Computed values

crystal  space group  system  method  remark  result
Al5GaN6  P3m1  C_N center (site 5 of 6), doped with 5.56% carbon  r2SCAN meta-GGA  -  net spin magnetization integrated over the cell 1 μ_B; largest local magnetic moment (spin contribution) 0.292 μ_B
AlB3N4  P-43m  neutral N interstitial, 32-atom cell  rSCAN  -  net spin magnetization integrated over the cell 1 μ_B; largest local magnetic moment (spin contribution) 0.360 μ_B
indium fluoride  R-3c  Pb_In center, 1-in-8 doping, with -1.5% equibiaxial strain parallel to (0001)  DFT-LDA  -  net spin magnetization integrated over the cell 0.965 μ_B; largest local magnetic moment (spin contribution) 0.194 μ_B
Sc2GeSb2Te7  P-3m1  Br substituting for Te (next to 3 Sc), 1 in 21  DFT-LDA  doubtful  net spin magnetization integrated over the cell 0.000 μ_B; largest local magnetic moment (spin contribution) 0.000 μ_B
RuYKH6  F-43m  Y_Ru× center, 72-atom supercell  DFT (PBEsol)  -  net spin magnetization integrated over the cell 1 μ_B
AlGaIn4P6  P3m1  V_P× center (site 4 of 6), 48-atom supercell  DFT (PBEsol)  doubtful  net spin magnetization integrated over the cell 0.109 μ_B; largest local magnetic moment (spin contribution) 0.015 μ_B
Ga2PAs  P-4m2  Ga_As× center, 32-atom supercell  DFT-LDA  doubtful  net spin magnetization integrated over the cell 0.000 μ_B
SrCl4  P-1  Te_Cl center (site 3 of 4), 1 out of 24  AM05  -  net spin magnetization integrated over the cell 1 μ_B; largest local magnetic moment (spin contribution) 0.444 μ_B
Cd4Zn2S5Se  P3m1  neutral Cd vacancy (site 4 of 4), 36-atom cell  BEEF-vdW  doubtful: the moment doesn't fit the electron count, so bands are partly filled on this k-mesh  net spin magnetization integrated over the cell 1.111 μ_B; largest local magnetic moment (spin contribution) 0.147 μ_B
SnGe6STe6  Cm  V_Te× center (site 5 of 6), 42-atom supercell  DFT (PBEsol)  -  net spin magnetization integrated over the cell 0.084 μ_B; largest local magnetic moment (spin contribution) 0.008 μ_B
SrSnGeO5  C2/c  In substituting for Ge, 1 in 4  vdW-DF  -  net spin magnetization integrated over the cell 1 μ_B; largest local magnetic moment (spin contribution) 0.273 μ_B
Al2SrP2  P63/mmc  V_P× center, 40-atom supercell  r2SCAN0  doubtful  net spin magnetization integrated over the cell 0.500 μ_B; largest local magnetic moment (spin contribution) 0.032 μ_B
cadmium indate  I41/amd  Li_In center, 1 out of 8  r2SCAN meta-GGA  -  net spin magnetization integrated over the cell 2 μ_B; largest local magnetic moment (spin contribution) 0.260 μ_B
In2CuNi2  P-3m1  Co_Cu center, 1 out of 6  HISS  doubtful  net spin magnetization integrated over the cell 2.382 μ_B
Li2Cr9Si16  C2  pair arrangement: intermediate  r2SCAN meta-GGA  -  net spin magnetization integrated over the cell 6 μ_B; largest local magnetic moment (spin contribution) 0.834 μ_B; E(pair) − E(isolated defects) 0.170 eV
scandium(III) sulfide  C2/c  P_S center (site 1 of 2), 1 out of 30  DFT (PBEsol)  -  net spin magnetization integrated over the cell 1 μ_B
VCa6O8  I4/mmm  v_O× center (5-fold site), 30-atom supercell  HSE12  -  net spin magnetization integrated over the cell 4 μ_B; largest local magnetic moment (spin contribution) 1.646 μ_B
B1 scandium nitride  -  Ru_Sc center, 1 out of 16  r2SCAN meta-GGA  -  net spin magnetization integrated over the cell 1 μ_B; largest local magnetic moment (spin contribution) 0.634 μ_B
VCs2F6  Fm-3m  Cr_V center, 1 out of 4  r2SCAN meta-GGA  -  net spin magnetization integrated over the cell 5 μ_B
Cr2ZnGeO6  R3  Ga_Ge center, 1 out of 4  r2SCAN meta-GGA  -  net spin magnetization integrated over the cell 23 μ_B; largest local magnetic moment (spin contribution) 2.552 μ_B
AlIn6P4As3  Cm  V_In× center (site 5 of 6), 42-atom supercell  SCAN0  doubtful  net spin magnetization integrated over the cell 0.500 μ_B; largest local magnetic moment (spin contribution) 0.363 μ_B
HgMnC4N4Se4  I-4  Si_C center, 1 out of 8  r2SCAN meta-GGA  -  net spin magnetization integrated over the cell 10 μ_B; largest local magnetic moment (spin contribution) 4.157 μ_B
Ba2Se3S  P1  N_S center, doped with 25% nitrogen  r2SCAN meta-GGA  -  net spin magnetization integrated over the cell 1 μ_B; largest local magnetic moment (spin contribution) 0.575 μ_B
copper molybdate-III  -  Co_Cu center, 1 out of 4  GAM  not the ground state; doubtful: the moment doesn't fit the electron count, so bands are partly filled on this k-mesh  net spin magnetization integrated over the cell 5.03 μ_B; largest local magnetic moment (spin contribution) 2.710 μ_B
LuSi2NbO8  I-4  V_Lu× center, 60-atom supercell  r2SCAN meta-GGA  -  net spin magnetization integrated over the cell 3 μ_B; largest local magnetic moment (spin contribution) 0.279 μ_B
HfZrSn2Se8  P-3m1  I substituting for Se (site 2 of 4), 1 in 24  vdW-DF2  doubtful  net spin magnetization integrated over the cell 0.185 μ_B; largest local magnetic moment (spin contribution) 0.018 μ_B
MnCu2AgSe4  I-42m  Cd_Ag center, 1 out of 4  HISS  -  net spin magnetization integrated over the cell 9 μ_B; largest local magnetic moment (spin contribution) 3.997 μ_B
ε-gallium selenide  -  Ir_Ga center (site 1 of 2), 1 out of 16  HSE06 hybrid DFT  doubtful  net spin magnetization integrated over the cell 0.500 μ_B; largest local magnetic moment (spin contribution) 0.274 μ_B
V2WMoTe8  P3m1  neutral V vacancy (site 1 of 2), 48-atom cell  SCAN+rVV10  doubtful: the moment doesn't fit the electron count, so bands are partly filled on this k-mesh  net spin magnetization integrated over the cell 5.224 μ_B; largest local magnetic moment (spin contribution) 1.294 μ_B
ZrRb2ClBr5  I4mm  Se_Cl center, 1 out of 4  r2SCAN meta-GGA  -  net spin magnetization integrated over the cell 1 μ_B; largest local magnetic moment (spin contribution) 0.554 μ_B
BiCdS2Cl  C2/m  V_Bi× center, 30-atom supercell  r2SCAN meta-GGA  -  net spin magnetization integrated over the cell 3 μ_B
BaTa6O16  Amm2  Ru substituting for Ta (site 4 of 4), 16.7% Ru  optB86b-vdW  doubtful: the moment doesn't fit the electron count, so bands are partly filled on this k-mesh  net spin magnetization integrated over the cell 1.399 μ_B; largest local magnetic moment (spin contribution) 0.843 μ_B